crystal, symmetry, functional, remark, result
SrSb2HfO6, R3, PBEsol, -, VRH shear modulus G 18.30 GPa; isotropic Young's modulus in the Voigt–Reuss–Hill (VRH) scheme 44.82 GPa; C11 92.51 GPa; C12 53.61 GPa; C13 3.32 GPa
In4PAsSb2, R3m, PBEsol, -, VRH shear modulus G 22.59 GPa; isotropic Young's modulus in the Voigt–Reuss–Hill (VRH) scheme 58.85 GPa; C11 82.81 GPa; C12 35.45 GPa; C13 29.32 GPa; C33 93.08 GPa
BaSrLa2Pt8, Immm, PET-MAD-S 1.6 (machine-learned potential), -, VRH shear modulus G 24.99 GPa; isotropic Young's modulus in the Voigt–Reuss–Hill (VRH) scheme 68.97 GPa; Voigt-Reuss-Hill Poisson ratio ν_VRH 0.380; longitudinal wave velocity of the polycrystalline aggregate 3.299 km s⁻¹; transverse sound velocity vt of the polycrystalline aggregate 1.453 km s⁻¹; Debye temperature (elastic) 169.0 K
Ba2AgO2F, R-3m, PET-OMAD-S (machine-learned potential), -, VRH shear modulus G 13.44 GPa; isotropic Young's modulus in the Voigt–Reuss–Hill (VRH) scheme 36.96 GPa; C11 75.41 GPa; C12 46.91 GPa; C13 36.16 GPa; C33 59.99 GPa
BiSb3Se6, Pm, PET-MAD-S 1.6+D3(BJ) (machine-learned potential), -, VRH shear modulus G 20.31 GPa; isotropic Young's modulus in the Voigt–Reuss–Hill (VRH) scheme 51.14 GPa; largest normal-mode wavenumber at the simulation cell's Brillouin-zone center 206.2 1/cm; mixing enthalpy with respect to R-3m Bi2Se3 and R-3m Sb2Se3 -1.062 meV atom⁻¹; Voigt-Reuss-Hill Poisson ratio ν_VRH 0.259
IrAu3, I4/mmm, PET-MAD-S 1.6 (machine-learned potential), -, VRH shear modulus G 38.61 GPa; isotropic Young's modulus in the Voigt–Reuss–Hill (VRH) scheme 108.1 GPa; C11 214.9 GPa; C12 154.9 GPa; C13 165.9 GPa; C33 213.6 GPa
InGaAlSb3, Cmc21, PBEsol, -, VRH shear modulus G 25.80 GPa; isotropic Young's modulus in the Voigt–Reuss–Hill (VRH) scheme 65.79 GPa; Voigt-Reuss-Hill Poisson ratio ν_VRH 0.275; empirically estimated Vickers hardness 3.895 GPa; longitudinal wave velocity of the polycrystalline aggregate 3.997 km s⁻¹
TiSiC2, P3m1, PET-OMAD-S (machine-learned potential), -, VRH shear modulus G 79.67 GPa; isotropic Young's modulus in the Voigt–Reuss–Hill (VRH) scheme 208.3 GPa; C11 325.2 GPa; C12 109.6 GPa; C13 130.4 GPa; C33 242.3 GPa
Y2SbSe, P4/mmm, MACE-MPA-0 (machine-learned potential), -, VRH shear modulus G 37.33 GPa; isotropic Young's modulus in the Voigt–Reuss–Hill (VRH) scheme 93.14 GPa; C11 104.9 GPa; C12 61.03 GPa; C13 14.54 GPa; C33 163.9 GPa
KCP, Cc, PET-OMat-S (machine-learned potential), doubtful: it relaxed to a cell whose proportions differ from the given one's by over 8%, VRH shear modulus G 2.97 GPa; isotropic Young's modulus in the Voigt–Reuss–Hill (VRH) scheme 7.85 GPa; Voigt-Reuss-Hill Poisson ratio ν_VRH 0.323; longitudinal wave velocity of the polycrystalline aggregate 2.860 km s⁻¹; transverse sound velocity vt of the polycrystalline aggregate 1.462 km s⁻¹; Debye temperature (elastic) 152.4 K
Ba2Zn2PSbF2, P4mm, PBEsol, -, VRH shear modulus G 26.03 GPa; isotropic Young's modulus in the Voigt–Reuss–Hill (VRH) scheme 67.19 GPa; C11 100.3 GPa; C12 32.45 GPa; C13 38.29 GPa; C33 68.40 GPa
Ca3SeC3, P-6m2, WC, -, VRH shear modulus G 30.74 GPa; isotropic Young's modulus in the Voigt–Reuss–Hill (VRH) scheme 79.36 GPa; C11 113.2 GPa; C12 64.27 GPa; C13 21.38 GPa